DFT results

Crystal & Case & Functional & Remark & Thermochemical threshold energy at 0 K [eV] \\
\hline
gas-phase negative-ion formation process BrCl + e⁻ → Cl⁻ + Br & - & B2GP-PLYP-D3(BJ)//ωB97X-D3(BJ) & not checked against measurements & -1.46 \\
the gas-phase dissociative ionization e⁻ + CHBr3 → CHBr2⁺ + Br + 2 e⁻ & - & PBE0-D3(BJ)//ωB97X-D3(BJ) & - & 10.60 \\
gas-phase dissociative ionization e⁻ + SnF4(NHMe2) → SnF4⁺ + HNMe2 + 2 e⁻ & - & B2GP-PLYP-D3(BJ)//ωB97X-D3(BJ) & not checked against measurements & 15.73 \\
electron-induced dipolar dissociation of gaseous SiH(CF3) into SiH⁺ and CF3⁻ & - & B2GP-PLYP-D3(BJ)//ωB97X-D3(BJ) & not checked against measurements & 9.15 \\
gas-phase ion-pair formation e⁻ + PHMe → PMe⁺ + H⁻ + e⁻ & - & CCSD(T)//ωB97X-D3(BJ) & not checked against measurements & 11.34 \\
electron-induced dipolar dissociation of gaseous HfF3(NH2) into F⁻ and HfF2(NH2)⁺ & - & CCSD(T)//ωB97X-D3(BJ) & not checked against measurements & 10.77 \\
the gas-phase dissociative ionization e⁻ + SnCl3 → SnCl2⁺ + Cl + 2 e⁻ & - & r²SCAN-D4//ωB97X-D3(BJ) & not checked against measurements & 11.83 \\
gas-phase dissociative electron attachment e⁻ + EtCOOH → CH3CH2CO2 + H⁻ & parent molecule: propionic acid & CCSD(T)//ωB97X-D3(BJ) & not checked against measurements & 3.97 \\